When Mg2La4TlGaN2 in I4/mmm is calculated with DFT-HSE06, the density of states within about 0.4 eV of the Fermi energy is 0.268 states/eV per atom, the G_VRH is 48.90 GPa, the E_Hill is 120.2 GPa, the highest Γ-point phonon frequency of the simulation cell is 388.5 cm-1, the VRH Poisson's ratio is 0.229 and the vL (polycrystal) is 4.643 km s⁻¹.
When HfPdCuIn in #44 is calculated with DFT-HSE06, the density of states within about 0.4 eV of the Fermi energy is 0.296 states/eV per atom.
When La₂EuCaMg₂ in #139 is calculated with AM05+U, the density of states within about 0.4 eV of the Fermi energy is 1.150 states/eV per atom, the near-EF spin polarization is 2.17 % and the maximum site-projected spin moment is 6.809 Bohr magnetons.
We ran vdW-DF-C09 on LaPd₅Sn₂ in #139 and found that its density of states within about 0.4 eV of the Fermi energy is 0.354 states/eV per atom.
We ran LAK on Y₃AlSe₂ in #12 and found that its density of states within about 0.4 eV of the Fermi energy is 0.225 states/eV per atom.
We ran DFT-HSE06 on AlInTe₂ in #123 and found that its density of states within about 0.4 eV of the Fermi energy is 0.367 states/eV per atom, its highest Γ-point phonon frequency of the simulation cell is 148.7 cm-1 and its mixing energy relative to InTe and AlTe in the Fm3̄m structure is 42.40 meV/atom.
When Ta₆C₅ in #12 (+2% biaxial strain in the (001) plane, other dimensions held) is calculated with BEEF-vdW, the density of states within about 0.4 eV of the Fermi energy is 0.341 states/eV per atom, the E_strain is 18.02 meV/atom and the average in-plane stress (tensile positive) is 11.44 GPa.
When Ti₂CN in #164 is calculated with SCAN, the density of states within about 0.4 eV of the Fermi energy is 0.269 states/eV per atom.
When Hf₃Au₆Zn₂Ga in #71 (on the lattice of Hf3Rh6Zn2Ga) is calculated with DFT (LDA), the density of states within about 0.4 eV of the Fermi energy is 0.276 states/eV per atom.
We ran DFT-HSE06 on cubic Laves phase ZrCr₂ and found that its density of states within about 0.4 eV of the Fermi energy is 0.523 states/eV per atom.
When MgLaScZrO in #47 is calculated with DFT-PBEsol, the density of states within about 0.4 eV of the Fermi energy is 0.766 states/eV per atom and the highest Γ-point phonon frequency of the simulation cell is 431.7 cm-1.
When Ca₄Cu₄As₂BiSb in #44 is calculated with SCAN+rVV10, the density of states within about 0.4 eV of the Fermi energy is 0.230 states/eV per atom.
When In₆Bi₃Te₂Se in #12 is calculated with WC, the density of states within about 0.4 eV of the Fermi energy is 0.425 states/eV per atom.
When CrRu₂Pb in #166 is calculated with optB86b-vdW, the density of states within about 0.4 eV of the Fermi energy is 0.533 states/eV per atom and the maximum site-projected spin moment is 2.426 Bohr magnetons.
We ran DFT-HSE06 on Ti₄Co₂Al₅Ga in #139 and found that its density of states within about 0.4 eV of the Fermi energy is 0.462 states/eV per atom, its near-EF spin polarization is -8.42 %, its maximum site-projected spin moment is 1.099 Bohr magnetons and its mixing energy relative to Ti₂CoAl₃ and Ti₂CoGa₃ in the P4/mmm structure is -52.96 meV/atom.
When Hf₆Ag₅Au in #35 is calculated with N12, the density of states within about 0.4 eV of the Fermi energy is 0.505 states/eV per atom.
We ran HSE12s on Hf2ZrPt3Ni3Zn3 in Imm2 and found that its density of states within about 0.4 eV of the Fermi energy is 0.480 states/eV per atom.
When AuIn in #129 is calculated with DFT (LDA), the density of states within about 0.4 eV of the Fermi energy is 0.307 states/eV per atom.
We ran DFT-PBEsol on La5YAu4Cd2 in I4mm and found that its density of states within about 0.4 eV of the Fermi energy is 0.936 states/eV per atom, its G_VRH is 18.31 GPa, its E_Hill is 50.31 GPa, its elastic stiffness c11 is 101.8 GPa, its elastic stiffness c12 is 43.92 GPa and its elastic stiffness c13 is 57.52 GPa.
We ran DFT-r2SCAN on WNbTe₄ in #38 and found that its density of states within about 0.4 eV of the Fermi energy is 0.463 states/eV per atom.
We ran DFT-r2SCAN on Cu₉SnRh₂ in #71 and found that its density of states within about 0.4 eV of the Fermi energy is 0.484 states/eV per atom, its highest Γ-point phonon frequency of the simulation cell is 241.3 cm-1 and its mixing energy relative to Cu₃Sn and Cu₃Rh in the I4/mmm structure is -17.55 meV/atom.
We ran DFT-PBEsol on Pt3Cu2Ga in P2/m and found that its density of states within about 0.4 eV of the Fermi energy is 0.403 states/eV per atom and its highest Γ-point phonon frequency of the simulation cell is 234.7 cm-1.
When LiIn₃Mn₄Sn₄ in #107 is calculated with HSE12s, the density of states within about 0.4 eV of the Fermi energy is 0.257 states/eV per atom, the near-EF spin polarization is 9.89 % and the maximum site-projected spin moment is 4.596 Bohr magnetons.
We ran LDA (VWN) on Au₄Al in #87 and found that its density of states within about 0.4 eV of the Fermi energy is 0.285 states/eV per atom.
When HfTaTi₃Ir in #160 is calculated with DFT-r2SCAN, the density of states within about 0.4 eV of the Fermi energy is 0.933 states/eV per atom, the highest Γ-point phonon frequency of the simulation cell is 394.2 cm-1 and the mixing energy relative to Ta₂Ti₃Ir and Hf₂Ti₃Ir in the R3̄m structure is -0.584 meV/atom.
We ran WC on Rb₂TaF₄ in #139 (on the lattice of Rb2VF4) and found that its density of states within about 0.4 eV of the Fermi energy is 0.636 states/eV per atom.
When V₄SiS₈ in #216 (on the lattice of V4SiSe8) is calculated with DFT (LDA), the density of states within about 0.4 eV of the Fermi energy is 0.631 states/eV per atom, the near-EF spin polarization is 6.06 % and the maximum site-projected spin moment is 0.445 Bohr magnetons.
We ran AM05 on In₆SbPTe₄ in #12 and found that its density of states within about 0.4 eV of the Fermi energy is 0.311 states/eV per atom.
We ran DFT-HSE06 on In₄Bi₃Sb in #107 and found that its density of states within about 0.4 eV of the Fermi energy is 0.274 states/eV per atom, its highest Γ-point phonon frequency of the simulation cell is 140.5 cm-1 and its mixing energy relative to InBi and InSb in the P4/nmm structure is 2.465 meV/atom.
When CaBe₃ in #194 is calculated with DFT-r2SCAN, the density of states within about 0.4 eV of the Fermi energy is 0.390 states/eV per atom.
We ran rev-vdW-DF2 on ZrAuPb in #187 (on the lattice of ZrAuGa) and found that its density of states within about 0.4 eV of the Fermi energy is 0.543 states/eV per atom.
We ran OFR2 on BaSc3Al8 in P3m1 and found that its density of states within about 0.4 eV of the Fermi energy is 0.576 states/eV per atom.